Simulation summary

* Zn$_{4}$AsPN$_{6}$ in Cm: DFT (r2SCAN) lowest zone-center optical phonon frequency (negative if imaginary) 126.9 cm⁻¹, average ε$_{∞}$ 5.354, mean long-wavelength refractive index 2.314
* Mg$_{6}$In$_{2}$O in P4/mmm: MACE-MPA-0 (machine-learned potential) C44 26.21 GPa, ν$_{VRH}$ 0.309, longitudinal sound velocity v$_{l}$ (polycrystalline) 4.400 km s⁻¹, v$_{t}$ (polycrystal) 2.312 km s⁻¹, Debye temperature (elastic) 286.1 K